First-principles data

We ran LDA on InAl3STe5 (Cm) (external pressure of 4.5 GPa) (remark: doubtful) and found that its electron effective mass is 0.22 m_e.
We ran r²SCAN on Rb2KCu3P2 (R-3m) and found that its volume is 25 Å³/atom.
When HfPdAgAl (F-43m) is calculated with MVS, the density of states within about 0.4 eV of the Fermi level is 0.364 states/eV per atom.
We ran mBEEF on InNi4 (Immm) (ferromagnetic) and found that its density of states within about 0.4 eV of the Fermi level is 0.739 states/eV per atom, its spin polarisation near the Fermi level is -53.16 % and its largest spin moment on one atom is 0.777 μB.
We ran GGA-PBEsol on TaRhCoPt (Pmmm) (+1% uniaxial deformation along [001], cell otherwise fixed) and found that its density of states within about 0.2 eV of the Fermi level is 0.522 states/eV per atom, its mean Fermi velocity is 3.245 10⁵ m/s, its spin polarisation near the Fermi level is -24.93 %, its largest spin moment on one atom is 0.705 μB, its magnetocrystalline anisotropy (positive for an easy axis) is -0.037 meV/atom and its magnetocrystalline anisotropy per volume (positive for an easy axis) is -0.430 MJ/m³.
When AuSnBi (P-43m) (on the lattice of AgSnBi) is calculated with r²SCAN, the mean distance to the nearest neighbour is 2.922 Å and the mean distance from the Au site to its 8 nearest neighbours is 2.993 Å.
We ran r2SCAN+rVV10 on MnPdSeS3 (Cm) (+1.6% [010] uniaxial strain) and found that its lattice constant a is 12.30 Å, its lattice constant b is 3.547 Å, its lattice constant c is 6.008 Å, its density is 4.896 g/cm³, its mean distance to the nearest neighbour is 2.373 Å and its shortest distance from Pd to its first shell of neighbours is 2.394 Å.
We ran PET-OMat-S (machine-learned potential) on B3NP2 (P3m1) and found that its lowest optical phonon at the zone centre (negative if imaginary) is 200.7 cm⁻¹.
When Rb2H4AsPO8 (C2) is calculated with r²SCAN, the formation energy is -1.7 eV/atom.
We ran r²SCAN on PdCo3Au3In5 (P3m1) and found that its magnetic moment is 0.4 μB/atom.
When Ge2H12B2N2 (P21/c) (external pressure of 2 GPa) is calculated with rVV10, the hole mass (harmonic mean over directions) is 1.239 m_e.
We ran optB88-vdW on CoSn2 (I4/mcm) (-1.5% [001] uniaxial strain) and found that its density of states within about 0.2 eV of the Fermi level is 0.562 states/eV per atom, its energy relative to the unstrained cell is 1.661 meV/atom and its uniaxial stress, positive in tension is -2.148 GPa.
We ran r²SCAN on RbCr5S8 (C2/m) (biaxial ε_∥ = +1.5%, (001) plane) and found that its largest spin moment on one atom is 3.088 μB, its energy relative to the unstrained cell is 3.689 meV/atom and its mean in-plane stress, positive in tension is 2.097 GPa.
When Ca2Pd4As3Sb (P-4m2) is calculated with r2SCAN+SOC, the volume is 20 Å³/atom.
We ran BEEF-vdW on In3S4 (Cmmm) (-2% uniaxial strain along [010]) (remark: doubtful) and found that its energy relative to the unstrained cell is 2.553 meV/atom.
When Fe3AlSiGe (P4/nmm) is calculated with GGA-PBEsol, the density of states within about 0.4 eV of the Fermi level is 0.693 states/eV per atom and the energy relative to the P4/mmm order is -1.030 meV/atom.
When NbPd2Au (R-3m) (cell parameters taken from VPd2Au) is calculated with WC, the density of states within about 0.2 eV of the Fermi level is 0.694 states/eV per atom and the mean Fermi velocity is 5.603 10⁵ m/s.
When BaTiH4 (R-3m) is calculated with MACE-MPA-0 (machine-learned potential), the lowest optical phonon at the zone centre (negative if imaginary) is 85.31 cm⁻¹.
When CClAs (I4mm) (external pressure of 1.5 GPa) is calculated with HSE06+D3, the calculated smallest direct gap is 3.603 eV, the elastic constant C11 is 10.28 GPa, the elastic constant C12 is 14.44 GPa, the elastic constant C13 is 4.87 GPa, the elastic constant C33 is 27.82 GPa and the elastic constant C44 is -2.76 GPa.
When Hf2Fe2In (P4/mbm) is calculated with MACE-MPA-0 (machine-learned potential), the shear modulus (Hill average) is 53.27 GPa, the Young's modulus (Hill average) is 137.7 GPa, the elastic constant C11 is 185.6 GPa, the elastic constant C12 is 82.89 GPa, the elastic constant C13 is 87.83 GPa and the elastic constant C33 is 125.2 GPa.
We ran WC on Sn3CuNi2 (R-3c) and found that its density of states within about 0.4 eV of the Fermi level is 0.478 states/eV per atom.
When Li2RuO3 (C2/m) (C2 chemical order, 50% hetero-pairs) is calculated with MACE-MPA-0 (machine-learned potential) (remark: doubtful: it relaxed to a cell whose proportions differ from the given one's by over 8%), the formation energy is -1.6 eV/atom.
We ran GGA-PBEsol on Y2ZrIr3 (P4/mmm) (biaxial ε_∥ = -1%, (001) plane) (remark: doubtful) and found that its density of states within about 0.2 eV of the Fermi level is 0.421 states/eV per atom and its energy relative to the unstrained cell is 3.238 meV/atom.
When C4O2S4 (P21/c) (external pressure of 1 GPa) is calculated with LDA, the electron effective mass is 1.89 m_e.
When SrAu4Sb4 (I4/m) is calculated with GGA-PBEsol, the calculated band gap is 0.0 eV.
We ran GGA-PBEsol on 21R-SiC and found that its electron effective mass is 0.50 m_e. Measurements on SiC (phase not stated) find an electron mass of 0.6 m_e (mean value).
We ran r²SCAN on Cr8Os (I4/mmm) and found that its density of states within about 0.2 eV of the Fermi level is 0.864 states/eV per atom.
When SrCaMg2Ag4 (Pmm2) (biaxial ε_∥ = +1.2%, (010) plane) is calculated with AM05, the density of states within about 0.2 eV of the Fermi level is 0.462 states/eV per atom.
When Ti2Pt2Se5Te3 (Pm) is calculated with PET-OMat-S (machine-learned potential) (remark: doubtful: it includes the strain energy of another functional's geometry), the formation energy is -0.6 eV/atom.
When Bi3S3O2 (I4/mmm) (external pressure of 3 GPa) is calculated with HSE06+D3, the change in volume is -3.841 %.
We ran M05-2X on RbK3Ga4H4 (Pm) and found that its calculated smallest direct gap is 1.619 eV.
When Sc2MnC2 (C2/m) is calculated with PBEsol+DMFT, the largest lasting moment of a d shell in the paramagnet is 0.327 μB, the largest instantaneous moment of a d shell is 1.891 μB and the mass enhancement of the quasiparticles is 1.231.